At the HSE06+D3 level, In2GeS [I-42d] shows a net spin moment of 0.00 μB/atom.
According to r2SCAN, Na5TaO5 [C2/c] has a net spin moment of 0.00 μB/atom.